Computed values

Zr2PbP (space group No. 194) | PBEsol | formation energy -0.96 eV per atom
BaMg2LaCu (space group No. 123) | HSE06 (remark: doubtful: it includes the strain energy of another functional's geometry) | formation energy 0.03 eV per atom